Simulation summary

At the transition-state theory on r2SCAN+rVV10 (no better than guessing on published processes) level, the initial uptake of MoCl5 after the inhibitor benzotriazole (100 Pa; a full layer wherever it stays) on clean Mo(110) compared with amorphous SiO<sub>2</sub> with an OH density of 4.1 nm⁻² (10 Pa precursor partial pressure) (remark: this method missed its lab check on sticking probabilities; first steps on ideal surfaces, not a film's selectivity; one patch of a glass that a learned potential made; the slab has a lower form; this approach missed its lab check on selectivity; uptake on Mo(110) may be too high; uptake on SiO2 may be too low) shows a log10[uptake rate on Mo(110) / uptake rate on SiO<sub>2</sub>] at 250 °C of 4.2 and a log10[uptake rate on Mo(110) / uptake rate on SiO<sub>2</sub>] at 400 °C of 4.3.